Simulation summary

Crystal  Symmetry  Functional  Remark  Alloy formation enthalpy from the Pm-3m parent compounds Ba3AlO and Sr3AlO [meV/atom]
AlSrBa2O  P4/mmm  r²SCAN  doubtful: the cell and its end members may not have kept one structure  8.509